First-principles data

compound; space group; system; functional; result; experimental value
gallium nitride; P63/mmc; -; GGA-PBE; direction-averaged hole mass m_h (harmonic mean) 0.328 m_e; GaN (wurtzite, P63mc): hole mass = 0.8 m_e
CaAlIn; P-4m2; 2 + 2 superlattice; r²SCAN; average volume per atom 24.0 Å³ per atom; -